Simulation summary

HISS run on hydrogen-decorated oxygen vacancy close to the a-Al2O3/bixbyite-In2O3(001) interface, 5.2 Å from interface 1 on the amorphous Al2O3 side (remark: one site in one model; shallow levels aren't counted; the passivant doesn't stay bonded at the defect; includes a wider rearrangement of the stack) finished: energetically favoured charge state throughout the energy gap of In2O3 in the bixbyite structure = 3 e